Calculations on Ge6SnSe8 (R-3) with r2SCAN yield a mean electron mass of 0.70 electron masses.

Calculations on Bi4O7 (P-1) with PBEsol yield a mean electron mass of 1.33 electron masses.

Calculations on InSeO3F (#11) with HSE03 yield a mean electron mass of 0.57 electron masses.

With revTPSS, we obtain for Sr2AcYO4I2 (#38) a mean electron mass of 0.48 electron masses.

With PBEsol, we obtain for K3Ag3As2 (#166) a mean electron mass of 0.25 electron masses.

With PBEsol+D3(BJ), we obtain for CaAgAuGeS2Se2 (#5) a mean electron mass of 0.30 electron masses.

With PBEsol, we obtain for YInSnBr6 (#149) a mean electron mass of 0.98 electron masses.

With r2SCAN, we obtain for Ba2MgBi2 (#72) a mean electron mass of 0.40 electron masses.

With PBEsol, we obtain for BaCa4TeSe4 (#12) (remark: doubtful) a mean electron mass of 0.38 electron masses.

With PBEsol, we obtain for CsRbLi2Cd2Te4 (#21) a mean electron mass of 0.16 electron masses.

Calculations on Ca2NbN3 (#15) with r2SCAN yield a mean electron mass of 0.54 electron masses.

Calculations on Lu2Sc2InN5 (#5) with r2SCAN (remark: doubtful) yield a mean electron mass of 0.39 electron masses.

With PBEsol, we obtain for Mg2Ge2SbAs2P (#5) a mean electron mass of 0.09 electron masses.

Calculations on KLiCrO4 (#82) with HSE06 yield a mean electron mass of 3.89 electron masses.

With mTASK, we obtain for KNaCa2Br6 (#146) (remark: doubtful) a mean electron mass of 2.13 electron masses.

Calculations on Sr2ZnPAs (P21/m) with r2SCAN+rVV10 yield a mean electron mass of 0.55 electron masses.

With r2SCAN-L, we obtain for Zn3Si2GeP6 (C2) a mean electron mass of 0.23 electron masses.

Calculations on yttrium niobate (YNbO4) (#141) with LAK yield a mean electron mass of 1.00 electron masses.

Calculations on Hf3Zr2S4Se6 (Cm) with r2SCAN+D3(BJ)+SOC (remark: doubtful) yield a mean electron mass of 0.54 electron masses.

Calculations on GeI2 (R-3m) with r2SCAN yield a mean electron mass of 0.31 electron masses.

With PBEsol, we obtain for CsK5S6 (#38) a mean electron mass of 0.50 electron masses.

Calculations on LaCu2InO4 (#164) with HSE12s+SOC yield a mean electron mass of 0.48 electron masses.

With HISS, we obtain for a two-dimensional crystal of MoSSe (#160) (4 layers) (remark: doubtful) a mean electron mass of 0.41 electron masses.

Calculations on Ca2HgBr6 (C2/m) with TASK yield a mean electron mass of 0.64 electron masses.